Computed values

PBEsol run on InAl5P6 [C222, No. 21] finished: atomic volume = 21.2 Å^3/atom